DFT results

compound	system	method	shortest bond from adsorbate O to surface Ru [Å]
CH3CH2OH on clean Ru(0001)	molecular adsorption, coverage 0.99 nm⁻²	rev-vdW-DF2	2.27